Crystal	Space group	System	Functional	Remark	Surface energy [J/m²]	experiment
orthorhombic Sn3Se2Te(100) surface	Immm	8.7 Å thick	LDA	doubtful: it includes the strain energy of another functional's geometry	0.36	-
tetragonal TiAuCu2(110) surface	P4/mmm	8.9 Å thick	PET-OMat-S (machine-learned potential)	-	1.32	-
tetragonal strontium hafnium oxide(100) surface	I4/mcm	5.8 Å thick	r2SCAN	doubtful: it includes the strain energy of another functional's geometry	1.26	-
CoNiSi2	Pmm2	(110) surface, 8.6 Å film	LDA	doubtful: it includes the strain energy of another functional's geometry	1.64	-
rhombohedral indium metal(10-11) surface	R-3m	14.4 Å thick	r2SCAN+D3(BJ)	doubtful: it includes the strain energy of another functional's geometry	0.50	In (I4/mmm): mean surface energy = 0.63 J/m² (generally measured just below the melting point)
monoclinic Pd2Au3Ag(100) surface	C2/m	6.9 Å thick	r2SCAN	-	1.08	-
rhombohedral NiFe(11-20) surface	R-3m	6.2 Å thick	PET-OMat-S (machine-learned potential)	-	2.34	-
zinc-blende AlP	F-43m	(110) surface, 9.7 Å film	PBE	-	0.90	-
theta-Al2O3	C2/m	(001) surface, 16.5 Å film	rigid-ion Morse (force field)	-	2.47	Al2O3 (phase not stated): mean surface energy = 0.905 J/m² (polycrystal)
tetragonal LaRhGe3(100) surface	I4mm	4.4 Å thick	LDA	doubtful: it includes the strain energy of another functional's geometry	1.30	-
low cristobalite (silicon(IV) oxide)	-	(001) facet, 7.1 Å thick	PBE	-	1.90	SiO2 (amorphous): mean surface energy = 0.259 J/m² (296 K, heat of solution)
BN	F-43m	(110) surface, 6.4 Å film	MACE-MPA-0 (machine-learned potential)	-	2.82	-
Ag3Cd	P63/mmc	(0001) surface, 9.5 Å film	PBE	doubtful: it includes the strain energy of another functional's geometry	0.67	-
orthorhombic titanium monoboride(001) surface	Pnma	6.7 Å thick	SevenNet-l3i5 (machine-learned potential)	-	2.96	-
hexagonal molybdenum mononitride(10-10) surface	P6_3/mmc	7.4 Å thick	PBE	-	2.01	-
rhombohedral CdZnSe2(11-20) surface	R3m	8.1 Å thick	LDA	-	0.42	-
ilmenite zinc tin trioxide(0001) surface	-	14.0 Å thick	rigid-ion Morse (force field)	-	0.87	-
Ge2BiSbTe5	Cm	(010) surface, 6.1 Å film	PBE	doubtful: it includes the strain energy of another functional's geometry	0.09	-
trigonal CdHgSSe(11-20) surface	P3m1	4.3 Å thick	PBE	-	0.14	-
CuAuSn	I4/mmm	(001) surface, 13.0 Å film	PBE	-	0.61	-
CdZnTe2	P3m1	(11-20) surface, 8.8 Å film	PBE+D4	doubtful: it includes the strain energy of another functional's geometry	0.33	-
W2MoSi6	C222	(001) surface, 6.6 Å film	PBE	doubtful: it includes the strain energy of another functional's geometry	2.05	-
tetragonal RuPd2NiGe2(001) surface	P-4m2	6.4 Å thick	LDA	doubtful: it includes the strain energy of another functional's geometry	1.51	-
rhombohedral PtCu(10-11) surface	R-3m	4.6 Å thick	r2SCAN	doubtful: it includes the strain energy of another functional's geometry	1.84	-